{"formula": "Ta2V2Mo3", "sg": "C2/m, No. 12", "xc": "r²SCAN", "distance between the nearest vanadium and molybdenum atoms [Å]": 2.67, "distance between the nearest tantalum and molybdenum atoms [Å]": 2.71}
{"formula": "Pt2FeAl", "sg": "I4/mmm, No. 139", "xc": "r²SCAN", "distance between the nearest platinum and aluminum atoms [Å]": 2.68, "distance between the nearest platinum and iron atoms [Å]": 2.68}
{"formula": "RaAuF6", "sg": "P-1, No. 2", "xc": "r²SCAN", "distance between the nearest gold and fluorine atoms [Å]": 1.94, "distance between the nearest radium and fluorine atoms [Å]": 2.78}
{"formula": "SrYIn2", "sg": "P4/mmm, No. 123", "xc": "r²SCAN", "distance between the nearest strontium and indium atoms [Å]": 3.37, "distance between the nearest yttrium and indium atoms [Å]": 3.37}
{"formula": "C6H10FNO4", "sg": "P-1, No. 2", "xc": "r2SCAN+rVV10", "distance between the nearest hydrogen and oxygen atoms [Å]": 0.98, "distance between the nearest hydrogen and nitrogen atoms [Å]": 1.03, "distance between the nearest carbon and hydrogen atoms [Å]": 1.09, "distance between the nearest carbon and oxygen atoms [Å]": 1.21, "distance between the nearest carbon and fluorine atoms [Å]": 1.38}
{"formula": "Sr2CuGa3", "sg": "Fmmm, No. 69", "xc": "r²SCAN", "distance between the nearest copper and gallium atoms [Å]": 2.48, "distance between the nearest strontium and copper atoms [Å]": 3.32, "distance between the nearest strontium and gallium atoms [Å]": 3.33}
{"formula": "Y6AuIn5", "sg": "Cmmm, No. 65", "xc": "r²SCAN", "distance between the nearest yttrium and gold atoms [Å]": 3.16, "distance between the nearest yttrium and indium atoms [Å]": 3.19}
{"formula": "Y2Ir3Pd2B4", "sg": "Fmmm, No. 69", "xc": "r²SCAN", "distance between the nearest iridium and boron atoms [Å]": 2.11, "distance between the nearest palladium and boron atoms [Å]": 2.34, "distance between the nearest yttrium and boron atoms [Å]": 2.82}
{"formula": "K2CaCu3F12", "sg": "C2/m, No. 12", "xc": "r²SCAN", "distance between the nearest copper and fluorine atoms [Å]": 1.86, "distance between the nearest calcium and fluorine atoms [Å]": 2.31, "distance between the nearest potassium and fluorine atoms [Å]": 2.64}
{"formula": "Tl4SnSe4", "sg": "P21/c, No. 14", "xc": "r2SCAN+rVV10", "distance between the nearest tin and selenium atoms [Å]": 2.54, "distance between the nearest thallium and selenium atoms [Å]": 3.05}
{"formula": "Ta4Nb3Mn", "sg": "P4/mmm", "xc": "r²SCAN", "distance between the nearest tantalum and manganese atoms [Å]": 2.71, "distance between the nearest tantalum and niobium atoms [Å]": 2.82}
{"formula": "LaCo2Zn2", "sg": "C2/m, No. 12", "xc": "r²SCAN", "nearest-neighbour Co–Co distance [Å]": 2.26, "distance between the nearest cobalt and zinc atoms [Å]": 2.46, "distance between the nearest lanthanum and cobalt atoms [Å]": 2.80}